Simulation summary

| Formula | Symmetry | Method | Remark | Mixing energy relative to SrMg2 and CaMg2 in the P63/mmc structure [meV per atom] |
|---|---|---|---|---|
| ordered Sr0.25Ca0.75Mg2 | P3m1 | PBE | doubtful: it includes the strain energy of another functional's geometry | 3.147 |